- α-cristobalite SiO$_2$(101) surface with 4.9 single silanol groups per nm², band of the Mo-O stretch of O bonded to Mo and Si (mixed with the Si-O stretch of O bonded to Mo and Si; one mode per cell) at the reacting site before the step O-MoCl4* + H2S → O-MoCl3(SH)* + HCl (earlier: MoCl5 binds at O-H and loses Cl as HCl), cell area 1.6 nm²: r²SCAN+rVV10 (remark: not checked against measurements) infrared intensity (per cell, field normal to the surface) 430 km/mol
- ZrO$_2$ + 12.5 at.% Ti (cation basis), orthorhombic Pbca, antipolar, coherent with the (001) plane of the polar phase at -2% biaxial strain, in its own most stable orientation, one SQS supercell (Zr$_{28}$Ti$_4$O$_{64}$): r²SCAN (remark: not checked against measurements) shortest edge of the pseudocubic cell 4.929 Å, middle edge of the pseudocubic cell 5.189 Å, longest edge of the pseudocubic cell 5.225 Å
- acac⁺ (rearranged) + Pd(NH$_2$) + 2 e⁻ dissociative-ionization channel of e⁻ + Pd(NH$_2$)(acac) in the gas phase, acac: acetylacetonato: PBE0-D3(BJ)//ωB97X-D3(BJ) (remark: not checked against measurements) thermochemical threshold energy at 0 K 11.25 eV
- oxygen vacancy with an added hydrogen atom near the interface of orthorhombic Hf$_{0.5}$Zr$_{0.5}$O$_2$(100) deposited on amorphous SiO$_2$, z = 5.7 Å into amorphous SiO$_2$, with z = 0 at interface 1: HISS (remark: one site in one model; includes a wider rearrangement of the stack; the passivant doesn't stay bonded at the defect; its depth differs with its charge; not checked against measurements) binding energy (positive if bound) relative to a free H atom (charge +2 before and after) 0.72 eV
- ScF$_3$(100) (5-fold-coordinated site), ligand transfer F* + SiBr4 → Br* + SiFBr3, which hands Br to a top Sc atom (originally bonded to 5 F), 1.62 nm² surface cell: r²SCAN+rVV10 (remark: not checked against measurements) adsorption energy before reaction (negative if bound) -0.75 eV, reaction energy (from the separated reactants to the separated products) -0.58 eV, reaction energy (from the separated reactants to the adsorbed products, before desorption) -0.99 eV, desorption energy of the gaseous product 0.41 eV
- [Cd(C$_5$H$_7$O$_2$)(OH)(H$_2$O)$_2$](aq), distorted trigonal bipyramidal, singlet, ligand bound by 2 carbonyl O; ligand, in any protonation state: acetylacetonate: ωB97M-V/SMD//B3LYP-D4 with no outer waters intrinsic atomic orbital charge on Cd 1.56 e, intrinsic atomic orbital charge on the acetylacetonate ligand -0.83 e, mean intrinsic atomic orbital charge per water ligand 0.05 e, intrinsic atomic orbital charge on the hydroxide ligand -0.82 e, intrinsic atomic orbital charge on the most positive H 0.427 e
- short-circuited W(110)/Pca2_1-Hf$_{0.5}$Zr$_{0.5}$O$_2$(001)/W(110) heterostructure, 8 cation planes thick, ordered alloy, bcc W strained to fit the film, abrupt single-domain model, polarization counted from cubic fluorite, with Mo in place of all the outermost cations and 1 O added for each outermost cation at its top interface, polarized toward the top interface, at the interface that the polarization points away from: r²SCAN+rVV10 (remark: not checked against measurements) distance from the film's outermost cations to the electrode's first plane 2.81 Å, buckling of the electrode's first plane 0.25 Å, Bader charge of the nearer half of the electrode 3.34 e/nm², mean Bader charge of the film's outermost O -1.25 e, greatest height of the film's O beyond its outermost cations 1.49 Å
- reaction Hacac* → acac* + H* on Ni/Si-terminated NiSi(010) (axes b < a < c), Hacac: acetylacetone (enol), acac: acetylacetonate: optB88-vdW//rev-vdW-DF2 (remark: the same calculation in rev-vdW-DF2 missed its lab check) activation barrier from the adsorbed reactant 0.32 eV, energy of the transition state relative to the gas-phase reactant -1.94 eV
- amorphous Ga-Zn oxide (Ga:Zn = 1:5), O atom (bonded to 4 Zn at 1.95 to 2.08 Å) (the lower in coupling of 2 such), defect-free, quenched sample 4: r²SCAN with semicore states (remark: such values missed their lab check; a learned potential made the glass) quadrupole coupling C_Q of ¹⁷O -1.54 MHz
- zinc-blende GaAs (F-43m), Ga on As's site next to Zn on Ga's site, charge 0, spin 1/2, about Cs symmetry, nucleus: Ga with 3 Ga at 2.40 to 2.50 Å, part of the defect and with the most spin: HSE06 (remark: probably depends on the cell's size; the isotropic part lacks core polarization) isotropic ⁶⁹Ga hyperfine coupling a -127 MHz, axial ⁶⁹Ga hyperfine coupling b (A∥ = a + 2b) 81.7 MHz
- a-Ga-Zn-O (Ga:Zn = 1:1) containing an O_i defect, at a site where it rests at charge 0 as a peroxide ion, with O bonded to Zn at 1.96 Å, Zn at 2.07 Å, and O bonded to Zn at 2.03 Å, Zn at 2.16 Å, Zn at 2.19 Å, Zn at 2.42 Å, Fermi level at the conduction band minimum, against ½O2: DD-PBE0 (remark: a learned potential made the glass; not checked against measurements, and a related check on crystals missed; a single hole may be bound too weakly; one site in one model; may include the glass's own relaxation; a lower form of another sort isn't counted) formation energy (charge -1) -0.67 eV
- amorphous Ga-Zn-O with Ga:Zn = 2:1, O atom (bonded to 2 Ga; 2.53 Å from the defect) at an O vacancy (charge 0; the missing O was bonded to 2 Ga and 1 Zn; nearest metals Ga at 1.2 Å, Ga at 1.5 Å, Zn at 2.7 Å, Ga at 3.5 Å and Zn at 3.6 Å): HSE06 on r²SCAN geometries (remark: such values missed their lab check; a learned potential made the glass; includes a lasting rearrangement of the glass; the sign means little, as η is near 1) quadrupole coupling C_Q of ¹⁷O -5.13 MHz
- dissociation of adsorbed CCHCHCHC into adsorbed CHCHC and CHC on the (101) surface of θ-CuAl$_2$, Al/Cu-terminated: r²SCAN+rVV10//rev-vdW-DF2 (remark: not checked against measurements) reaction energy (each species adsorbed separately) 0.47 eV
- the aqueous oxidation of the Si-Si bond of SiH-Si at a corner of a ten-atom cage cut from silicon and capped with H, as on a (111) face (a cluster model of silicon) by H2O2 with HCl, 3 further explicit waters, etchant at 1 mol/L, its parts already together, one-step oxidation: ωB97M-V/C-PCM//B3LYP-D4 (remark: this method missed its lab check) Gibbs energy barrier at 25 °C (largest rise from the reactants or any minimum reached first) 141.5 kJ/mol, log10 of the Eyring rate per bond in s⁻¹ (25 °C, 1 mol/L of preassociated etchant) -12.0
- the second transition state in the aqueous cleavage of the Si-N bond of SiF3-NHCH3 (a cluster model of SiCN) by OH⁻, 3 further explicit waters, etchant at 1 mol/L, associative path; at this point: 2 H transfers: B3LYP-D4/C-PCM Si-N distance (bond to the leaving group) 1.699 Å, magnitude of the imaginary frequency 454 cm-1
- short-circuited NiAl/BaTiO$_3$/NiAl (001) heterostructure with Ni-terminated NiAl and with BaTiO$_3$ in the tetragonal P4mm phase, monodomain ferroelectric of 17 cation planes with BaO terminations, CsCl-type NiAl epitaxially strained to it, atomically sharp interfaces: self-consistent HSE06 on r²SCAN+rVV10 geometries (remark: not checked against measurements; a hybrid is unreliable in the metal) out-of-plane electric field in the film (negative if it opposes the polarization) -0.9 MV/cm
- Mn-on-Mo substitution at the tetragonal-MoSi$_2$(110)/3C-SiC(111) coincidence interface, Si-terminated on the SiC side, solute on the most open Mo site, one per 0.71 nm², 4:9 cell match, 0.1° rotation, SiC strain -2% and -2.3%: r²SCAN (remark: not checked against measurements; an idealized interface, with no sites tried inside the SiC) segregation energy from a substitutional site in bulk MoSi2 (negative if bound) -0.72 eV
- transition state of the gas-phase protolysis Sc(Me-amd)Cp2 + N2H4 → Sc(NH2NH)Cp2 + HMe-amd, singlet path; HMe-amd: N,N'-dimethylacetamidine, Me-amd: N,N'-dimethylacetamidinate: ωB97X-D3(BJ) H-N distance (forming bond) 1.28 Å, H-N Mayer bond order (forming bond) 0.43
- IGZO (InGaZnO$_4$) (P2/m, No. 10), N atom occupying an O lattice site paired with a Zn-site vacancy, cation-ordered cell, site O (3 In + 1 Zn, mean distance 2.12 Å), after capturing an electron site O (2 Ga + 2 Zn, mean distance 1.99 Å), total moment 0 μB for q = +3 and 1 μB for q = +2: r²SCAN (remark: it has rearranged away from the named sites; the same atoms are lower as another defect; from an extrapolated curve; such barriers missed their lab check, and real ones can be far lower) classical capture barrier from the configuration-coordinate curves (electron capture at charge +3) 0.01 eV, Marcus capture barrier (electron capture at charge +3) 0.00 eV, Marcus capture barrier (hole capture at charge +2) 0.07 eV
- PtSSe/HfS$_2$ heterobilayer (top/bottom) in AbC/BaC stacking, upper layer S-Pt-Se bottom to top, stacking sequence read from the bottom up, capital letters denote anions, lattice-matched by strain: HSE06 on r²SCAN+rVV10 geometries (remark: not checked against measurements) valence band maximum relative to the vacuum above (at 0.24 of the way from Γ to K) -5.989 eV, share of the valence band maximum on layer 1 from the bottom 18 %, share of the valence band maximum on layer 2 from the bottom 82 %, conduction band minimum relative to the vacuum above (at M) -4.341 eV, share of the conduction band minimum on layer 1 from the bottom 99 %, share of the conduction band minimum on layer 2 from the bottom 1 %
- magnesium oxide (MgO) (Fm$\bar{3}$m, No. 225), Mn atom occupying a Mg lattice site, charge 0, spin 5/2, about Oh symmetry, nucleus: Mn with 6 O at 2.16 Å, part of the defect and with the most spin: HSE06 (remark: transition-metal guests' couplings missed their lab check; the orbital term is left out, and may be large) isotropic ⁵⁵Mn hyperfine coupling a -156 MHz, axial ⁵⁵Mn hyperfine coupling b (A∥ = a + 2b) 0.00 MHz
- ZrCl$_4$ on clean GaSb(110), molecular adsorption, coverage 0.63 nm⁻²: r²SCAN+rVV10 net Bader charge on the adsorbate -0.18 e, vacuum level shift on adsorption 0.22 eV
- wurtzite Al0.67Sc0.33N with Y on 16.7% of the cation sites, (0001) film at -3% biaxial strain, one quasi-random Al24Sc16Y8N48 cell, uniform polarization reversal through the layered hexagonal structure: r²SCAN spontaneous polarization (half the charge switched along c) 111.9 μC/cm²
- reaction Pt(CH3)3(Cp)* → Pt(CH2)(CH3)2(Cp)* + H* on Si-terminated PtSi(011) (axes b < a < c) precovered with 5.7 I per nm², surface cell area 1.58 nm²: r²SCAN+rVV10//rev-vdW-DF2 (remark: the same calculation in rev-vdW-DF2 missed its lab check on clean surfaces' barriers; the surface itself rearranges) activation barrier from the adsorbed reactant 2.50 eV